Computed values

Within r2SCAN, Ga2ScY (Amm2, No. 38) is found to have an electronic DOS at the Fermi energy of 0.61 per eV per atom.